Co3CuSn4 (No. 156) by PBEsol+DMFT => maximum PM-phase persistent d-shell moment 1.311 Bohr magnetons, instantaneous d-shell moment (maximum over sites) 1.740 Bohr magnetons, mass enhancement factor 3.372
delafossite LaCuO2 (R-3m), +1.6% biaxial strain in the (10-10) plane by hybrid DFT (HSE06) (remark: doubtful) => hole effective mass (harmonic mean over directions) 2.555 m_0